Relaxed structures from a DFT study of these cases:
- an O vacancy with added H near the interface of Hf0.5Zr0.5O2/SiO2 on Si(001)
- an O vacancy near the interface of Hf0.5Zr0.5O2/SiO2 on Si(001)

They can include metastable forms and reference structures, such as a clean host or a free molecule. Learned potentials proposed many of the starting structures, and made any amorphous part.

A periodic cell (H5Hf17O129Si122Zr16, charge +2, net moment 1 μB), relaxed in HSE06:
289
Lattice="10.8885 0 0 0 10.8885 0 1.0861 -0.355 38.0228" pbc="T T T"
O 2.867 2.703 0.121
O 8.336 8.089 0.204
Si 4.034 3.834 0.306
Si 9.464 9.253 0.308
Si 1.603 1.715 0.413
Si 2.009 7.045 0.406
Si 7.21 6.96 0.517
Si 4.111 9.373 0.451
Si 7.509 1.787 0.6
Si 9.176 3.553 0.639
Si 2.824 0.034 1.631
Si 0.243 8.126 1.576
Si 8.47 -0.005 1.739
Si 5.667 2.757 1.678
Si 3.022 5.436 1.734
Si 8.305 5.364 1.818
Si 5.637 8.169 1.766
Si 0.108 2.732 1.859
Si 4.268 1.351 2.999
Si 9.785 6.764 3.021
Si 1.534 9.509 3.022
Si 1.56 4.124 3.087
Si 4.345 6.769 3.144
Si 7.033 9.541 3.075
Si 9.787 1.264 3.205
Si 6.926 4.076 3.178
Si 5.623 -0.008 4.404
Si 2.925 2.706 4.398
Si 8.403 8.13 4.392
Si 2.914 8.154 4.4
Si 8.35 2.672 4.451
Si 0.211 5.451 4.459
Si 0.252 10.802 4.514
Si 5.64 5.43 4.556
Si 1.604 1.333 5.808
Si 6.983 1.324 5.796
Si 4.25 4.041 5.824
Si 9.732 4.05 5.793
Si 1.57 6.806 5.796
Si 7.056 6.796 5.825
Si 4.284 9.501 5.782
Si 9.735 9.457 5.817
Si 8.357 -0.048 7.13
Si 2.947 -0.029 7.177
Si 0.208 2.682 7.151
Si 5.635 2.683 7.156
Si 2.904 5.428 7.153
Si 8.388 5.402 7.181
Si 0.206 8.113 7.181
Si 5.657 8.146 7.156
Si 4.313 1.327 8.541
Si 9.714 1.308 8.495
Si 7 4.029 8.518
Si 1.559 4.064 8.509
Si 4.291 6.76 8.51
Si 1.569 9.48 8.521
Si 7.025 9.498 8.521
Si 9.746 6.755 8.552
Si 11.052 -0.072 9.852
Si 5.69 -0.029 9.888
Si 8.343 2.645 9.874
Si 2.948 2.726 9.852
Si 5.64 5.387 9.875
Si 11.091 5.382 9.904
Si 2.946 8.126 9.878
Si 8.368 8.124 9.887
Si 1.557 1.327 11.102
Si 9.686 4.012 11.22
Si 1.579 6.757 11.233
Si 6.991 6.754 11.222
Si 4.35 9.482 11.219
Si 7.023 1.297 11.314
Si 4.313 4.037 11.288
Si 9.7 9.48 11.284
Si 2.96 0.028 12.428
Si 11.06 2.591 12.48
Si 2.956 5.44 12.614
Si 8.324 5.385 12.578
Si 5.691 8.116 12.629
Si 11.097 8.105 12.588
Si 8.326 -0.103 12.724
Si 5.666 2.661 12.685
Si 1.532 3.982 13.764
Si 1.665 9.527 13.757
Si 9.717 6.73 13.927
Si 4.273 1.243 13.969
Si 9.784 1.245 13.977
Si 4.273 6.835 14.024
Si 7.007 4.054 14.053
Si 6.999 9.402 14.171
Si 2.609 2.436 15.112
Si 10.914 5.118 15.103
Si 0.569 0.087 15.196
Si 8.726 2.912 15.216
Si 3.294 8.658 15.184
Si 5.835 5.698 15.337
Si 5.084 10.307 15.25
Si 8.226 7.741 15.453
O 1.552 1.311 15.639
O 9.829 4.027 15.751
O 7.039 6.688 15.839
H 0.757 5.754 16.227
O 2.979 3.204 16.513
O 8.171 2.169 16.579
O 2.5 8.442 16.65
O 11.285 10.159 16.629
O 5.038 5.338 16.735
H 5.347 10.712 16.663
O 8.977 7.962 16.93
Si 1.38 9.22 17.52
Si 7.82 2.704 18.043
Si 2.548 3.28 18.048
O 6.503 3.615 17.961
Si 5.265 4.63 18.15
O 10.051 5.852 18.248
Si 9.82 7.46 18.203
O 1.069 3.981 18.281
O 11.265 8.184 18.289
O 9.196 3.393 18.642
O 2.214 10.07 18.65
O 2.415 1.828 18.724
O 3.828 4.063 18.709
Si 10.462 4.389 18.754
O 7.314 1.514 18.993
O 5.842 5.611 19.319
Si 2.071 0.509 19.555
O 8.985 7.779 19.6
O 11.385 0.511 20.001
O 6.326 10.106 19.958
O 8.888 -0.131 20.11
Si 7.374 0.448 20.162
O 10.662 4.453 20.447
H 0.664 4.706 20.721
Si 6.328 5.303 20.824
Si 10.255 -0.138 20.898
O 2.936 0.548 20.923
O 7.752 4.6 21.138
Si 9.148 8.061 21.164
O 10.406 9.131 21.34
Hf 5.859 8.858 21.364
O 5.213 4.321 21.506
O 6.36 6.796 21.493
O 7.221 1.095 21.635
O 3.076 5.857 21.753
O 4 8.327 21.87
O 7.851 8.737 21.969
O 9.364 6.777 22.134
O 2.819 3.25 22.234
Zr 9.391 4.236 22.266
Si 3.827 4.504 22.256
O 1.396 7.785 22.322
O 10.4 0.368 22.424
Si 2.893 7.305 22.454
O 5.253 10.418 22.619
Hf 3.127 1.13 22.782
O 11.169 4.826 23.191
Zr 11.502 9.374 23.311
O 2.427 10.077 23.341
Zr 7.593 6.869 23.377
Hf 6.526 0.943 23.476
O 4.878 2.05 23.537
O 1.463 1.851 23.62
O 8.573 2.595 23.667
O 6.452 5.22 23.812
O 3.805 4.734 23.898
O 5.844 7.806 24.029
Hf 10.418 1.658 24.091
O 8.805 5.153 24.058
O 3.319 7.358 24.101
Hf 1.794 3.909 24.2
Zr 4.383 9.351 24.219
O 10.674 -0.181 24.848
Zr 10.459 6.21 24.764
O 8.747 7.67 24.824
O 11.472 8.02 24.811
O 6.24 10.312 24.905
O 3.705 0.409 25.045
Hf 5.024 6.063 25.006
Zr 7.465 3.843 25.075
O 11.05 3.168 25.345
O 6.738 1.852 25.358
O 1.421 5.621 25.409
Zr 4.567 2.302 25.694
O 2.735 3.045 25.855
O 5.551 4.122 25.912
Hf 2.181 7.422 26.129
O 3.732 8.891 26.121
O 6.75 6.345 26.309
O 9.832 6.13 26.621
O 3.787 6.161 26.56
O 8.639 9.877 26.58
Zr 6.834 -0.162 26.809
Hf 8.338 7.707 26.846
O 1.492 0.863 26.922
Hf 10.552 10.509 26.916
O 7.989 3.868 26.959
O 1.327 9.225 26.987
Zr 3.046 10.582 27.034
O 9.951 1.555 27.076
O 4.787 1.002 27.293
Hf 0.969 2.797 27.263
O 6.559 8.892 27.592
Zr 6.548 5.056 27.97
O 1.931 6.955 28.126
O 10.004 8.049 28.08
O 7.296 1.272 28.166
O 10.419 4.029 28.23
O 2.321 3.839 28.346
Hf 8.906 2.609 28.449
O 4.968 3.796 28.492
Zr 3.413 5.555 28.579
O 8.066 6.304 28.579
Hf 9.999 5.963 28.824
O 5.252 6.516 28.893
O 2.801 9.837 28.986
O 10.642 10.432 28.958
Zr 0.855 8.608 29.101
Zr 5.657 2.017 29.257
O 0.933 1.976 29.39
O 7.342 3.575 29.462
Hf 5.819 8.444 29.468
O 5.466 10.578 29.643
O 3.778 1.608 29.888
O 11.094 7.015 30.176
O 9.281 1.956 30.311
Hf 2.382 3.047 30.276
O 2.921 5.16 30.423
O 7.42 8.285 30.448
Hf 3.702 10.486 30.614
Zr 10.913 0.585 30.69
O 9.591 4.752 30.792
O 4.48 8.599 30.964
O 11.764 9.442 30.991
O 5.874 2.6 31.295
Zr 7.958 3.341 31.505
O 2.003 0.947 31.632
O 1.081 3.758 31.715
Si 10.611 4.58 32.031
Si 7.748 8.484 32.022
O 3.535 3.449 32.115
O 7.096 5.025 32.152
O 2.44 7.287 32.323
O 9.206 7.921 32.27
Hf 11.188 7.945 32.281
O 9.904 0.221 32.365
O 7.508 10.038 32.361
Si 4.86 2.671 32.581
Zr 2.553 5.257 32.574
O 7.819 1.783 32.679
O 11.269 5.889 32.687
O 3.22 9.915 32.74
O 6.541 7.68 32.84
O 4.292 1.165 32.868
Si 8.423 0.33 33.011
Si 2.769 0.552 33.047
O 4.766 6.042 33.027
O 9.788 3.67 33.127
Hf 4.083 8.034 33.066
Si 6.413 6.031 33.189
O 5.445 3.359 33.925
O 11.188 8.793 34.045
O 1.94 0.854 34.35
O 2.474 5.291 34.499
O 8.264 0.131 34.615
O 7.213 5.908 34.59
Si 10.006 3.491 34.81
O 3.436 7.691 34.894
O 11.532 2.936 35.133
O 8.81 2.551 35.296
O 9.652 4.961 35.349
O 9.277 7.509 35.331
O 3.502 2.574 35.376
Si 1.972 1.997 35.524
Si 5.126 2.834 35.469
Si 10.759 8.195 35.485
O 6.22 1.616 35.575
Si 8.505 6.107 35.579
Si 2.469 6.532 35.551
Si 7.83 1.298 35.652
O 11.846 7.04 35.787
O 5.444 3.818 36.718
O 10.818 9.247 36.732
O 1.888 1.284 36.965
O 2.88 5.937 36.99
O 8.178 0.841 37.139
O 7.881 6.013 37.063
H 10.71 3.597 37.309
H 5.846 9.586 37.26
O 4.112 7.889 37.992

A periodic cell (H5Hf17O129Si122Zr16, charge +1), relaxed in HSE06:
289
Lattice="10.8885 0 0 0 10.8885 0 1.0861 -0.355 38.0228" pbc="T T T"
O 2.866 2.695 0.141
O 8.334 8.083 0.216
Si 4.033 3.827 0.304
Si 9.465 9.246 0.296
Si 1.601 1.706 0.417
Si 2.01 7.035 0.393
Si 4.114 9.365 0.445
Si 7.209 6.952 0.516
Si 7.509 1.778 0.592
Si 9.179 3.545 0.634
Si 2.828 0.026 1.627
Si 0.247 8.121 1.564
Si 8.476 -0.01 1.731
Si 5.671 2.752 1.673
Si 3.024 5.432 1.729
Si 8.308 5.357 1.814
Si 5.638 8.165 1.763
Si 0.108 2.727 1.861
Si 4.273 1.345 2.991
Si 9.791 6.759 3.011
Si 1.537 9.5 3.014
Si 1.564 4.12 3.081
Si 4.348 6.763 3.138
Si 7.038 9.537 3.067
Si 9.79 1.257 3.201
Si 6.93 4.07 3.173
Si 5.63 -0.012 4.395
Si 2.931 2.701 4.388
Si 8.354 2.667 4.445
Si 0.216 5.448 4.45
Si 2.918 8.149 4.393
Si 8.409 8.126 4.381
Si 5.646 5.426 4.549
Si 0.258 10.796 4.506
Si 1.611 1.328 5.798
Si 6.988 1.319 5.788
Si 4.256 4.036 5.815
Si 9.739 4.046 5.783
Si 1.575 6.801 5.788
Si 7.064 6.792 5.814
Si 4.291 9.497 5.772
Si 9.741 9.452 5.807
Si 8.365 -0.052 7.119
Si 0.217 2.679 7.139
Si 5.643 2.68 7.147
Si 2.911 5.423 7.142
Si 5.666 8.143 7.145
Si 2.956 -0.031 7.166
Si 8.397 5.4 7.17
Si 0.213 8.109 7.171
Si 4.321 1.325 8.53
Si 9.723 1.306 8.481
Si 7.01 4.027 8.506
Si 1.567 4.061 8.499
Si 4.3 6.755 8.495
Si 9.755 6.75 8.542
Si 1.578 9.476 8.506
Si 7.034 9.495 8.51
Si 11.062 -0.076 9.835
Si 2.958 2.725 9.841
Si 5.7 -0.029 9.876
Si 8.358 2.646 9.861
Si 5.65 5.385 9.86
Si 11.101 5.38 9.895
Si 2.957 8.122 9.861
Si 8.377 8.119 9.875
Si 1.567 1.322 11.084
Si 9.698 4.01 11.213
Si 7 6.749 11.21
Si 1.594 6.757 11.22
Si 4.361 9.476 11.2
Si 7.036 1.3 11.297
Si 4.324 4.038 11.274
Si 9.713 9.477 11.266
Si 2.971 0.021 12.405
Si 11.079 2.587 12.466
Si 2.973 5.444 12.603
Si 8.331 5.383 12.569
Si 5.699 8.115 12.613
Si 11.112 8.106 12.572
Si 8.341 -0.103 12.699
Si 5.681 2.666 12.668
Si 1.556 3.977 13.745
Si 1.678 9.528 13.743
Si 4.289 1.238 13.936
Si 9.729 6.732 13.906
Si 9.796 1.242 13.954
Si 7.012 4.056 14.049
Si 4.287 6.839 14.02
Si 7.012 9.406 14.141
Si 2.646 2.437 15.095
Si 10.928 5.113 15.068
Si 0.585 0.097 15.179
Si 8.729 2.895 15.199
Si 3.308 8.67 15.175
Si 5.103 10.313 15.225
Si 5.854 5.711 15.341
Si 8.247 7.765 15.429
O 1.567 1.325 15.598
O 9.839 4.016 15.688
O 7.067 6.704 15.809
H 0.796 5.76 16.163
O 8.17 2.135 16.546
O 3.071 3.159 16.494
O 2.524 8.475 16.641
O 11.31 10.184 16.612
H 5.372 10.727 16.633
O 5.066 5.383 16.744
O 8.99 8.042 16.889
Si 1.404 9.255 17.52
O 6.485 3.578 17.876
Si 7.838 2.712 18.011
Si 2.559 3.293 18.014
O 1.064 3.962 18.087
Si 5.285 4.621 18.141
O 10.066 5.885 18.051
Si 9.839 7.48 18.144
O 11.278 8.218 18.262
O 9.203 3.453 18.514
O 2.237 10.107 18.641
O 2.441 1.859 18.735
O 3.829 4.095 18.679
Si 10.497 4.442 18.653
O 7.363 1.565 19.03
O 5.912 5.556 19.319
Si 2.082 0.542 19.566
O 9.008 7.753 19.554
O 11.381 0.535 19.951
O 6.337 10.15 19.969
O 8.888 -0.104 20.162
Si 7.377 0.5 20.212
O 10.711 4.61 20.25
Si 6.361 5.315 20.848
Si 10.29 -0.135 20.883
O 2.917 0.553 20.95
Si 9.172 8.095 21.11
O 7.833 4.756 21.224
O 10.449 9.124 21.269
Hf 5.886 8.901 21.385
O 5.272 4.303 21.526
O 6.329 6.816 21.494
O 7.186 1.111 21.685
O 3.181 5.87 21.748
Zr 9.769 4.652 21.903
O 4.037 8.352 21.93
O 7.885 8.725 21.934
O 9.431 6.813 22.09
O 2.873 3.235 22.246
Si 3.871 4.495 22.266
O 1.45 7.809 22.282
O 10.499 0.306 22.418
H 10.207 2.792 22.394
Si 2.931 7.296 22.458
O 5.283 10.41 22.654
Hf 3.156 1.136 22.823
O 11.332 5.009 23.19
Zr 7.6 6.764 23.341
Zr 11.536 9.351 23.305
O 2.453 10.069 23.385
Hf 6.573 0.935 23.582
O 4.91 2.053 23.613
O 1.501 1.86 23.655
O 3.819 4.725 23.913
O 6.481 5.168 23.859
Hf 10.372 1.654 24.033
O 8.374 2.114 23.997
O 8.87 5.024 23.971
O 5.869 7.745 24.031
O 3.316 7.332 24.116
Hf 1.813 3.896 24.2
Zr 4.409 9.314 24.221
O 10.688 -0.181 24.839
Zr 10.431 6.13 24.832
O 8.713 7.564 24.823
O 11.453 7.955 24.786
O 6.255 10.246 24.931
Hf 5.039 6.042 25.031
O 3.716 0.411 25.087
Zr 7.493 3.737 25.057
O 10.995 3.189 25.29
O 1.393 5.577 25.525
O 6.584 1.777 25.571
Zr 4.549 2.293 25.773
O 2.693 3.07 25.892
O 5.58 4.122 25.937
Hf 2.165 7.397 26.119
O 3.718 8.871 26.121
O 6.701 6.369 26.362
O 3.779 6.139 26.572
O 8.627 9.851 26.589
O 9.772 6.092 26.68
Zr 6.823 -0.165 26.828
O 1.474 0.87 26.932
O 7.987 3.84 26.947
Hf 8.298 7.681 26.857
Hf 10.537 10.523 26.887
O 1.285 9.207 26.971
Zr 3.02 10.562 27.019
O 9.942 1.563 27.089
Hf 0.933 2.809 27.222
O 4.72 0.962 27.379
O 6.539 8.879 27.625
Zr 6.509 5.014 27.944
O 1.93 6.963 28.14
O 9.962 8.007 28.117
O 7.286 1.228 28.227
O 10.391 4.013 28.255
O 2.274 3.825 28.368
Hf 8.883 2.592 28.46
O 4.932 3.732 28.468
Zr 3.373 5.54 28.575
O 8.011 6.272 28.604
Hf 9.942 5.944 28.851
O 5.217 6.47 28.914
O 10.615 10.415 28.949
O 2.768 9.81 28.98
Zr 11.708 8.588 29.086
Zr 5.622 1.974 29.268
O 0.904 1.952 29.416
O 7.308 3.552 29.467
Hf 5.791 8.399 29.472
O 5.433 10.539 29.686
O 3.751 1.58 29.938
O 11.073 6.995 30.195
O 9.256 1.948 30.333
Hf 2.354 3.022 30.278
O 2.912 5.137 30.438
O 7.39 8.259 30.466
Hf 3.657 10.445 30.609
Zr 10.889 0.563 30.678
O 9.553 4.734 30.82
O 4.441 8.554 30.972
O 11.749 9.423 30.986
O 5.845 2.585 31.313
Zr 7.924 3.317 31.498
O 1.973 0.919 31.658
O 1.056 3.747 31.721
Si 10.584 4.56 32.045
Si 7.722 8.47 32.032
O 3.501 3.426 32.141
O 7.082 5.007 32.169
O 2.411 7.266 32.333
O 9.181 7.911 32.287
Hf 11.166 7.923 32.26
O 9.881 0.196 32.369
O 7.478 10.022 32.377
Si 4.831 2.654 32.594
Zr 2.521 5.237 32.564
O 7.798 1.769 32.699
O 11.239 5.871 32.703
O 3.21 9.894 32.757
O 4.27 1.155 32.918
O 6.52 7.664 32.86
Si 8.404 0.314 33.011
O 4.749 6.02 33.04
Si 2.752 0.53 33.059
O 9.778 3.645 33.149
Hf 4.065 8.011 33.054
Si 6.394 6.014 33.198
O 5.427 3.349 33.936
O 11.184 8.765 34.041
O 1.929 0.83 34.372
O 2.453 5.27 34.501
O 8.253 0.115 34.622
O 7.199 5.892 34.602
Si 9.995 3.473 34.819
O 3.422 7.676 34.899
O 11.519 2.917 35.156
O 8.802 2.536 35.323
O 9.268 7.492 35.343
O 3.489 2.562 35.404
O 9.64 4.942 35.369
Si 1.961 1.979 35.532
Si 5.113 2.822 35.471
Si 2.458 6.514 35.542
Si 10.755 8.174 35.476
O 6.208 1.605 35.593
Si 8.494 6.09 35.58
Si 7.818 1.282 35.654
O 11.837 7.024 35.81
O 5.436 3.809 36.722
O 10.809 9.236 36.724
O 1.88 1.269 36.98
O 2.88 5.923 36.988
O 8.165 0.819 37.145
O 7.873 6.005 37.07
H 10.725 3.599 37.314
H 5.85 9.579 37.256
O 4.116 7.88 37.991

A periodic cell (H5Hf17O129Si122Zr16, charge +3), relaxed in HSE06:
289
Lattice="10.8885 0 0 0 10.8885 0 1.0861 -0.355 38.0228" pbc="T T T"
O 2.866 2.724 0.106
O 8.33 8.105 0.179
Si 4.037 3.847 0.309
Si 9.46 9.267 0.313
Si 1.613 1.726 0.421
Si 2.004 7.06 0.424
Si 4.1 9.386 0.444
Si 7.208 6.974 0.509
Si 7.508 1.797 0.617
Si 9.17 3.564 0.639
Si 2.824 0.048 1.636
Si 0.235 8.143 1.583
Si 8.467 0.006 1.748
Si 5.662 2.771 1.682
Si 3.023 5.45 1.739
Si 8.3 5.382 1.812
Si 5.63 8.184 1.754
Si 0.107 2.748 1.852
Si 4.258 1.371 3.002
Si 9.771 6.784 3.022
Si 1.523 9.532 3.023
Si 1.55 4.145 3.085
Si 4.34 6.792 3.143
Si 7.019 9.557 3.072
Si 9.783 1.287 3.205
Si 6.916 4.101 3.174
Si 5.612 0.013 4.402
Si 2.912 2.727 4.397
Si 8.339 2.697 4.445
Si 2.903 8.177 4.396
Si 8.388 8.151 4.39
Si 0.199 5.473 4.455
Si 0.242 10.826 4.515
Si 5.631 5.454 4.553
Si 1.589 1.36 5.808
Si 6.967 1.353 5.788
Si 4.234 4.069 5.818
Si 9.714 4.077 5.789
Si 1.552 6.834 5.79
Si 7.04 6.822 5.824
Si 4.266 9.529 5.779
Si 9.717 9.484 5.811
Si 8.338 -0.017 7.12
Si 11.077 2.711 7.144
Si 2.885 5.456 7.143
Si 5.638 8.174 7.15
Si 2.929 -0.001 7.175
Si 5.617 2.712 7.15
Si 8.371 5.431 7.178
Si 11.075 8.143 7.175
Si 9.691 1.34 8.486
Si 4.288 1.363 8.536
Si 1.536 4.098 8.498
Si 6.976 4.062 8.512
Si 4.264 6.793 8.5
Si 9.723 6.79 8.547
Si 1.544 9.513 8.516
Si 7 9.536 8.508
Si 11.028 -0.036 9.845
Si 2.918 2.762 9.845
Si 5.661 0.003 9.879
Si 8.322 2.679 9.863
Si 5.609 5.422 9.863
Si 11.071 5.417 9.893
Si 2.918 8.156 9.87
Si 8.342 8.168 9.873
Si 1.526 1.366 11.099
Si 9.665 4.048 11.205
Si 1.551 6.792 11.23
Si 6.953 6.805 11.196
Si 4.314 9.518 11.208
Si 6.994 1.334 11.297
Si 4.274 4.082 11.278
Si 9.674 9.52 11.276
Si 2.923 0.061 12.422
Si 11.034 2.636 12.483
Si 8.297 5.441 12.529
Si 2.921 5.481 12.623
Si 11.067 8.143 12.58
Si 5.648 8.155 12.618
Si 8.296 -0.06 12.71
Si 5.629 2.7 12.654
Si 1.501 4.022 13.784
Si 1.621 9.569 13.761
Si 4.245 1.285 13.947
Si 9.672 6.769 13.904
Si 9.737 1.299 13.972
Si 6.966 4.126 13.982
Si 4.227 6.891 14.033
Si 6.958 9.448 14.144
Si 2.586 2.457 15.109
Si 10.859 5.164 15.096
Si 0.516 0.135 15.189
Si 8.658 2.995 15.158
Si 3.263 8.734 15.197
Si 5.062 10.363 15.236
Si 5.806 5.739 15.306
Si 8.171 7.788 15.414
O 1.516 1.342 15.632
O 9.762 4.08 15.761
O 7 6.726 15.846
H 0.691 5.825 16.213
O 7.977 2.285 16.489
O 2.99 3.147 16.547
H 5.332 -0.117 16.648
O 11.225 10.228 16.637
O 5.028 5.301 16.701
O 2.5 8.578 16.694
O 8.93 8.055 16.887
Si 1.332 9.313 17.534
Si 7.645 2.707 17.976
Si 2.415 3.308 18.028
O 6.257 3.506 18.144
O 0.885 3.925 18.066
Si 5.097 4.638 18.14
Si 9.783 7.536 18.136
O 9.961 5.925 18.192
O 11.234 8.228 18.262
O 8.931 3.562 18.587
Si 10.348 4.428 18.635
O 3.624 4.2 18.701
O 2.074 10.166 18.726
O 2.324 1.923 18.845
O 7.393 1.424 18.901
O 5.693 5.659 19.295
O 8.957 7.896 19.552
Si 1.993 0.589 19.656
H 8.086 4.231 19.988
O 6.341 10.11 19.958
Si 7.343 0.49 20.175
O 11.332 0.65 20.2
O 8.853 -0.106 20.316
O 10.562 4.436 20.271
O 7.774 4.639 20.833
Si 6.232 5.326 20.759
O 2.904 0.556 21.003
Si 10.228 -0.042 21.096
Si 9.131 8.198 21.097
Hf 5.867 8.837 21.325
O 10.418 9.182 21.409
O 5.263 4.27 21.525
O 6.414 6.745 21.51
O 7.087 1.233 21.585
O 3.174 5.811 21.785
O 4.034 8.292 21.933
Zr 9.855 4.863 21.967
O 9.386 6.819 21.982
O 7.849 8.723 21.998
O 2.844 3.196 22.327
Si 3.866 4.44 22.298
O 1.424 7.713 22.326
Si 2.924 7.245 22.481
O 10.346 0.38 22.641
O 5.385 10.313 22.613
Hf 3.061 1.115 22.874
O 11.362 4.882 23.176
Zr 7.615 6.858 23.442
Zr 11.518 9.269 23.373
O 2.427 10.01 23.362
Hf 6.6 0.915 23.485
O 4.906 1.97 23.551
O 1.371 1.857 23.72
O 6.549 5.171 23.81
O 8.564 2.208 23.904
O 3.874 4.663 23.941
O 8.926 5.073 23.929
O 3.357 7.294 24.126
O 5.903 7.735 24.087
Zr 4.404 9.306 24.19
Hf 1.864 3.845 24.298
Hf 10.393 1.514 24.508
O 11.509 7.841 24.834
O 8.837 7.543 24.873
O 6.181 10.28 24.911
O 3.655 0.404 25.021
Zr 7.547 3.73 25.027
Hf 5.089 5.991 25.038
Zr 10.491 6.043 24.993
O 10.786 10.488 24.951
O 6.679 1.793 25.428
O 11.049 3.28 25.425
O 1.501 5.541 25.531
Zr 4.624 2.246 25.696
O 2.772 2.994 25.921
O 5.636 4.081 25.914
Hf 2.264 7.387 26.144
O 3.781 8.883 26.107
O 6.805 6.305 26.319
O 8.536 9.859 26.449
O 3.871 6.122 26.589
Zr 6.751 -0.229 26.81
O 9.868 1.437 26.804
O 9.898 6.096 26.829
O 1.435 0.833 26.904
O 8.074 3.821 26.903
Hf 8.332 7.714 26.895
O 1.382 9.172 26.974
Hf 10.474 10.29 26.968
Zr 3.004 10.564 27.003
O 4.771 0.942 27.293
Hf 1.052 2.768 27.335
O 6.577 8.812 27.617
Zr 6.595 4.992 27.944
O 10.019 8.35 27.89
O 7.291 1.181 28.168
O 2.073 7.001 28.172
O 10.42 3.883 28.265
Hf 8.91 2.446 28.364
O 2.368 3.846 28.377
O 5.022 3.747 28.489
Zr 3.479 5.557 28.621
O 8.083 6.312 28.611
Hf 9.943 5.749 28.945
O 5.328 6.45 28.922
O 2.796 9.847 28.979
O 10.713 10.492 28.978
Zr 0.894 8.585 29.081
Zr 5.676 1.965 29.265
O 1.008 1.962 29.387
O 7.438 3.525 29.4
Hf 5.859 8.392 29.5
O 5.488 10.53 29.637
O 3.818 1.581 29.901
O 11.036 6.981 30.048
O 9.325 1.898 30.257
Hf 2.44 3.034 30.307
O 2.953 5.139 30.451
O 7.478 8.288 30.454
Hf 3.721 10.444 30.608
Zr 10.967 0.576 30.713
O 9.647 4.685 30.818
O 4.484 8.551 30.951
O 0.905 9.384 30.979
O 5.921 2.576 31.279
Zr 8.002 3.287 31.484
O 2.056 0.911 31.635
O 1.125 3.703 31.748
Si 7.798 8.446 32.034
O 3.593 3.424 32.12
Si 10.664 4.528 32.074
O 7.13 4.976 32.122
O 2.473 7.265 32.344
O 9.252 7.862 32.264
Hf 11.231 7.934 32.32
O 9.947 0.194 32.373
O 7.559 9.99 32.4
Si 4.917 2.643 32.587
Zr 2.617 5.233 32.607
O 7.862 1.74 32.652
O 11.315 5.869 32.657
O 3.269 9.887 32.744
O 6.576 7.63 32.815
O 4.349 1.136 32.865
Si 8.469 0.296 33.03
O 4.797 6.004 33.022
Si 2.826 0.528 33.057
O 9.815 3.639 33.147
Hf 4.124 8.009 33.085
Si 6.451 5.98 33.172
O 5.496 3.341 33.923
O 11.2 8.807 34.045
O 1.981 0.837 34.345
O 2.495 5.278 34.519
O 8.304 0.127 34.631
O 7.259 5.867 34.564
Si 10.033 3.472 34.843
O 3.474 7.665 34.898
O 11.561 2.915 35.13
O 8.822 2.546 35.306
O 9.69 4.956 35.35
O 9.297 7.499 35.308
O 3.531 2.565 35.354
Si 2.005 1.981 35.526
Si 5.155 2.824 35.475
Si 10.769 8.2 35.493
O 6.24 1.599 35.574
Si 8.533 6.094 35.576
Si 2.487 6.525 35.571
Si 7.85 1.287 35.672
O 11.866 7.048 35.758
O 5.464 3.818 36.713
O 10.827 9.253 36.729
O 1.914 1.27 36.96
O 2.875 5.936 37.01
O 7.892 6.018 37.048
O 8.19 0.834 37.155
H 5.826 9.599 37.247
H 10.691 3.595 37.299
O 4.095 7.906 37.984
